Computed values

According to LAK + Landauer transport, C interstitial at the asymmetric Σ17 (1 5̄ 5)/(7̄ 1̄ 1) grain boundary in bcc Mo (misorientation 61.9°) (site at rank 54 of 64 in descending stability according to a machine-learned interatomic potential, solute atoms per area 0.71 nm⁻²) (remark: the same calculation in r2SCAN missed its lab check on pure metals' clean boundaries) has a specific resistance added to the clean boundary's of 0.020 fΩ m², a specific resistance of 1.04 fΩ m², a mean electron reflection probability (incident from the (1 -5 5) grain) of 53.5 %, a mean electron reflection probability (incident from the (-7 -1 1) grain) of 56.2 % and a Landauer conductance per area of 0.5254 ×10¹⁵ S/m².